{"compound": "RbCuGaAlS4", "space_group": "C2/c", "system": "substitutional P on the S site", "method": "r²SCAN, against HSE06's band edges", "acceptor ionisation energy (E_A − E_V) [eV]": 1.03, "depth ΔE of the deepest defect level from the closer of E_c and E_v [eV]": 1.03, "classical carrier capture barrier ΔE_b [eV]": 1.66}
{"compound": "NiHfW3O12", "space_group": "R-3", "method": "r²SCANh", "remark": "the magnetic order is undecided", "net magnetic moment μ [μ_B/atom]": 0.12}
{"compound": "Ho3ScS6", "space_group": "Ia-3", "method": "r²SCAN", "atomic volume [A^3/atom]": 24.1}
{"compound": "PbMg4O5", "space_group": "I4/m", "method": "HSE06", "net magnetic moment μ [μ_B/atom]": 0.00}
{"compound": "Ni2Ir3Pt3", "space_group": "P4/mmm", "method": "r²SCAN", "bulk elastic modulus [GPa]": 282}
{"compound": "CaMgSiO4 olivine", "method": "r²SCAN", "net magnetic moment μ [μ_B/atom]": 0.00}
{"compound": "LiRh2O4", "space_group": "P2/m", "method": "r²SCAN", "maximum magnetic moment on an individual atom [μ_B]": 0.20, "magnetization [T]": 0.00, "magnitude of the spin polarization at the Fermi level [%]": 0.00, "energy of the lowest non-ferromagnetic order relative to the ferromagnetic state [meV per magnetic atom]": -6}
{"compound": "V2Ga5", "space_group": "P4/mbm", "method": "r²SCAN+rVV10", "net magnetic moment μ [μ_B/atom]": 0.00}